Calculated properties

MoOF4* + Zn* → MoOF3* + ZnF* on Mo(110) (14.3 Zn/nm² precoverage) (supercell area of 1.12 nm²) was studied in rev-vdW-DF2 (remark: the barrier may be too low, as DFT didn't follow the whole path; DFT didn't follow the whole path), where its Mo-F bond length in the transition state (breaking bond) equals 1.96 Å, its forming F-Zn bond distance at the TS equals 2.52 Å, its absolute value of the transition-state imaginary frequency, frozen slab equals 34 1/cm, its q_ads(TS), net Bader charge equals -0.80 e and its E_ZPE(TS) − E_ZPE(IS) equals -0.01 eV.